wurtzite Al0.67Sc0.33N containing 16.7 at.% gadolinium relative to total cations (stress-free, Al24Sc16Gd8N48 SQS supercell, one configuration, monodomain) was studied in r2SCAN+rVV10, where its clamped-ion piezoelectric constant e33 equals -0.52 C m⁻², its e33 (internal-strain contribution) equals 3.20 C m⁻² and its clamped-ion C33 equals 327 GPa.
Within r2SCAN+rVV10, Hf0.5Zr0.5O2:B (Pca2₁, 6.25% cation-site substitution, 1.56% of O sites vacant for charge balance) (no applied stress, random alloy modelled by one Hf15Zr15B2O63 SQS, single-domain, axis convention: 1 the longest axis, 3 parallel to P on the fluorite-referenced branch) is found to have a clamped-ion piezoelectric constant e33 of 0.57 C m⁻², an e33 (internal-strain contribution) of -1.78 C m⁻² and a clamped-ion C33 of 453 GPa.
Within r2SCAN+rVV10, Hf0.5Zr0.5O2:Gd (Pca2₁, 6.25% cation-site substitution, 1.56% of O sites vacant for charge balance) ((111)-oriented film, ε = 0% (biaxial), one Hf15Zr15Gd2O63 special quasirandom structure, monodomain, x1 along the long cell axis, x3 along P referenced to fluorite) is found to have a clamped-ion piezoelectric constant e33 of 0.60 C m⁻², an e33 (internal-strain contribution) of -2.05 C m⁻² and a clamped-ion C33 of 427 GPa.
polar orthorhombic (Pca21) Hf0.5Zr0.5O2 with Ti on 25% of the cation sites (stress-free, one quasi-random Hf12Zr12Ti8O64 cell, single domain, axis 1 the long one and 3 along the polarization as counted from fluorite) was studied in r2SCAN+rVV10, where its clamped-ion piezoelectric constant e33 equals 0.68 C m⁻², its e33 (internal-strain contribution) equals -3.33 C m⁻² and its clamped-ion C33 equals 446 GPa.
wurtzite ZnO containing 33.3 at.% magnesium relative to total cations ((0001) film, +3% biaxial strain, one Zn32Mg16O48 SQS, single-domain) was studied in r2SCAN+rVV10, where its clamped-ion piezoelectric constant e33 equals -0.36 C m⁻², its e33 (internal-strain contribution) equals 2.59 C m⁻² and its clamped-ion C33 equals 249 GPa.
Within r2SCAN+rVV10, wurtzite Al0.75Sc0.25N containing 16.7 at.% lanthanum relative to total cations ((0001) film, +2% biaxial strain, one Al28Sc12La8N48 SQS, single-domain) is found to have a clamped-ion piezoelectric constant e33 of -0.53 C m⁻², an e33 (internal-strain contribution) of 3.05 C m⁻² and a clamped-ion C33 of 317 GPa.
polar orthorhombic (Pca21) Hf0.5Zr0.5O2 with Ge on 6.25% of the cation sites and uncompensated vacancies on 1.56% of the O sites (stress-free, one quasi-random Hf15Zr15Ge2O63 cell, single domain, axis 1 the long one and 3 along the polarization as counted from fluorite) was studied in r2SCAN+rVV10, where its clamped-ion piezoelectric constant e33 equals 0.61 C m⁻², its e33 (internal-strain contribution) equals -2.27 C m⁻² and its clamped-ion C33 equals 431 GPa.
Within r2SCAN+rVV10, polar orthorhombic ZrO2 with Ti substituting for 6.25% of the cations (no applied stress, random alloy modelled by one Zr30Ti2O64 SQS, single-domain, axis convention: 1 the longest axis, 3 parallel to P on the fluorite-referenced branch) is found to have a clamped-ion piezoelectric constant e33 of 0.67 C m⁻², an e33 (internal-strain contribution) of -2.79 C m⁻² and a clamped-ion C33 of 426 GPa.
Within r2SCAN+rVV10, HfO2:La (Pca2₁, 6.25% cation-site substitution, 1.56% of O sites vacant for charge balance) ((111)-oriented film, ε = +1% (biaxial), one Hf30La2O63 special quasirandom structure, monodomain, x1 along the long cell axis, x3 along P referenced to fluorite) is found to have a clamped-ion piezoelectric constant e33 of 0.57 C m⁻², an e33 (internal-strain contribution) of -1.95 C m⁻² and a clamped-ion C33 of 425 GPa.
Within r2SCAN+rVV10, cation-codoped polar orthorhombic HfO2 containing La (6.25% of cation sites) and Nb (6.25% of cation sites) ((001)-oriented film, ε = -2% (biaxial), one Hf28La2Nb2O64 special quasirandom structure, monodomain, x1 along the long cell axis, x3 along P referenced to fluorite) is found to have a clamped-ion piezoelectric constant e33 of 0.67 C m⁻², an e33 (internal-strain contribution) of -1.66 C m⁻² and a clamped-ion C33 of 460 GPa.
(Ca, Hf)-codoped w-AlN with Ca on 12.5% and Hf on 12.5% of cation sites (stress-free, Al36Ca6Hf6N48 SQS supercell, one configuration, monodomain) was studied in r2SCAN+rVV10, where its clamped-ion piezoelectric constant e33 equals -0.46 C m⁻², its e33 (internal-strain contribution) equals 2.40 C m⁻² and its clamped-ion C33 equals 396 GPa.
cation-codoped polar orthorhombic ZrO2 containing Al (9.38% of cation sites) and V (9.38% of cation sites) (no applied stress, random alloy modelled by one Zr26Al3V3O64 SQS, single-domain, axis convention: 1 the longest axis, 3 parallel to P on the fluorite-referenced branch) was studied in r2SCAN+rVV10 (remark: the polar phase is strongly distorted; functionals disagree widely), where its clamped-ion piezoelectric constant e33 equals 0.48 C m⁻² and its e33 (internal-strain contribution) equals -1.49 C m⁻².
Within r2SCAN+rVV10, wurtzite GaN containing 33.3 at.% lanthanum relative to total cations ((0001) film, -3% biaxial strain, one Ga32La16N48 SQS, single-domain) (remark: functionals disagree widely) is found to have a clamped-ion piezoelectric constant e33 of -1.06 C m⁻² and an e33 (internal-strain contribution) of 0.55 C m⁻².
wurtzite Al0.67Sc0.33N containing 16.7 at.% boron relative to total cations ((0001) film, +1% biaxial strain, one Al24Sc16B8N48 SQS, single-domain) was studied in r2SCAN+rVV10, where its clamped-ion piezoelectric constant e33 equals -0.40 C m⁻², its e33 (internal-strain contribution) equals 3.07 C m⁻² and its clamped-ion C33 equals 385 GPa.
cation-codoped polar orthorhombic ZrO2 containing Y (3.12% of cation sites) and Nb (3.12% of cation sites) (no applied stress, random alloy modelled by one Zr30YNbO64 SQS, single-domain, axis convention: 1 the longest axis, 3 parallel to P on the fluorite-referenced branch) was studied in r2SCAN+rVV10, where its clamped-ion piezoelectric constant e33 equals 0.66 C m⁻², its e33 (internal-strain contribution) equals -2.36 C m⁻² and its clamped-ion C33 equals 421 GPa.
Pca21-phase Hf0.5Zr0.5O2 with aluminum on 6.25% of its cation sites, 1.56% of its O sites vacant to compensate and a further 3.12% vacant without compensation (no applied stress, random alloy modelled by one Hf15Zr15Al2O61 SQS, single-domain, axis convention: 1 the longest axis, 3 parallel to P on the fluorite-referenced branch) was studied in r2SCAN+rVV10, where its clamped-ion piezoelectric constant e33 equals 0.58 C m⁻², its e33 (internal-strain contribution) equals -2.13 C m⁻² and its clamped-ion C33 equals 431 GPa.
wurtzite GaN containing 16.7 at.% scandium relative to total cations ((0001) film, -3% biaxial strain, one Ga40Sc8N48 SQS, single-domain) was studied in r2SCAN+rVV10, where its clamped-ion piezoelectric constant e33 equals -1.04 C m⁻², its e33 (internal-strain contribution) equals 1.61 C m⁻² and its clamped-ion C33 equals 456 GPa.
Within r2SCAN+rVV10, wurtzite AlN containing 33.3 at.% gallium relative to total cations (stress-free, Al32Ga16N48 SQS supercell, one configuration, monodomain) is found to have a clamped-ion piezoelectric constant e33 of -0.60 C m⁻², an e33 (internal-strain contribution) of 1.79 C m⁻² and a clamped-ion C33 of 477 GPa.
polar orthorhombic (Pca21) HfO2 with Y on 6.25% of the cation sites and compensating vacancies on 1.56% of the O sites ((001) film at +1% biaxial strain, one quasi-random Hf30Y2O63 cell, single domain, axis 1 the long one and 3 along the polarization as counted from fluorite) was studied in r2SCAN+rVV10, where its clamped-ion piezoelectric constant e33 equals 0.56 C m⁻², its e33 (internal-strain contribution) equals -2.17 C m⁻² and its clamped-ion C33 equals 433 GPa.
Within r2SCAN+rVV10, wurtzite AlN with Ca on 8.33% of the cation sites and Si on 8.33% of the cation sites ((0001) film at +2% biaxial strain, one quasi-random Al40Ca4Si4N48 cell, single domain) is found to have a clamped-ion piezoelectric constant e33 of -0.34 C m⁻², an e33 (internal-strain contribution) of 2.25 C m⁻² and a clamped-ion C33 of 417 GPa.
Within r2SCAN+rVV10, Hf0.5Zr0.5O2:Ga (Pca2₁, 18.8% cation-site substitution, 4.69% of O sites vacant for charge balance) (no applied stress, random alloy modelled by one Hf13Zr13Ga6O61 SQS, single-domain, axis convention: 1 the longest axis, 3 parallel to P on the fluorite-referenced branch) is found to have a clamped-ion piezoelectric constant e33 of 0.47 C m⁻², an e33 (internal-strain contribution) of -1.89 C m⁻² and a clamped-ion C33 of 414 GPa.
Within r2SCAN+rVV10, (Zn, Zr)-codoped w-GaN with Zn on 16.7% and Zr on 16.7% of cation sites ((0001) film, +2% biaxial strain, one Ga32Zn8Zr8N48 SQS, single-domain) is found to have a clamped-ion piezoelectric constant e33 of -0.82 C m⁻², an e33 (internal-strain contribution) of 3.08 C m⁻² and a clamped-ion C33 of 373 GPa.
Within r2SCAN+rVV10, (Mg, Zr)-codoped w-AlN with Mg on 16.7% and Zr on 16.7% of cation sites ((0001) film, +3% biaxial strain, one Al32Mg8Zr8N48 SQS, single-domain) is found to have a clamped-ion piezoelectric constant e33 of -0.26 C m⁻², an e33 (internal-strain contribution) of 3.67 C m⁻² and a clamped-ion C33 of 345 GPa.
wurtzite GaN with Gd on 8.33% of the cation sites ((0001) film at -1% biaxial strain, one quasi-random Ga44Gd4N48 cell, single domain) was studied in r2SCAN+rVV10, where its clamped-ion piezoelectric constant e33 equals -0.93 C m⁻², its e33 (internal-strain contribution) equals 1.80 C m⁻² and its clamped-ion C33 equals 437 GPa.